Calculated properties

compound, space group, system, functional, lowest ω_opt(Γ) (< 0 if imaginary) [cm⁻¹]
Nb2MoZn, P4/mmm, -0.75% uniaxial strain along [110], hybrid DFT (HSE06), 134.9
α-diarsenic tritelluride, -, (001)-plane biaxial strain: -1%, r2SCAN+D3(BJ), 37.74
CoNi2, I4/mmm, +0.5% biaxial strain in the (001) plane, DFT-PBEsol, 193.2
ordered In0.5Ga0.5Se, P3m1, at a pressure of 2 GPa, rVV10, 25.86